Computed values

trigonal GaAl2As3 in P3m1, uniaxially strained by -0.8% along [1-100]
functional: PET-OMAD-S+D3(BJ) (machine-learned potential)
energy relative to the unstrained cell: 0.454 meV/atom
uniaxial stress, positive in tension: -0.801 GPa

FeCoNi in P3m1, -3% uniaxial strain along [0001]
functional: SevenNet-l3i5 (machine-learned potential)
energy relative to the unstrained cell: 9.579 meV/atom
uniaxial stress, positive in tension: -8.456 GPa

tetragonal PtNi3Al4 in P4/mmm, strained +1.8% in shear between [001] and [110]
functional: PET-MAD-S 1.6 (machine-learned potential)
energy relative to the unstrained cell: 1.406 meV/atom
shear stress: 1.981 GPa

SnGa2O4 in Ama2, +6.75% shear strain between [001] and [100]
functional: GFN1-xTB (tight binding)
remark: doubtful: it relaxed to a cell whose proportions differ from the given one's by over 8%
energy relative to the unstrained cell: -7.638 meV/atom
shear stress: 3.617 GPa

orthorhombic AlIn3Sb2Bi2 in Fmm2, uniaxially strained by -1% along [010]
functional: MACE-MPA-0 (machine-learned potential)
energy relative to the unstrained cell: 0.183 meV/atom
uniaxial stress, positive in tension: -0.185 GPa

tetragonal MoGeSi in I4mm, (110) plane strained biaxially by -2.4%
functional: MACE-MPA-0 (machine-learned potential)
energy relative to the unstrained cell: 26.84 meV/atom
mean in-plane stress, positive in tension: -13.26 GPa

ErZnPb in F-43m, +1.5% biaxial strain in the (001) plane
functional: SevenNet-l3i5 (machine-learned potential)
remark: not the ground state
energy relative to the unstrained cell: 3.660 meV/atom
mean in-plane stress, positive in tension: 1.547 GPa

hexagonal CdTe in P6_3mc, under biaxial strain of +1.6% in the (0001) plane, other dimensions fixed
functional: Stillinger-Weber (force field)
energy relative to the unstrained cell: 3.730 meV/atom
mean in-plane stress, positive in tension: 1.047 GPa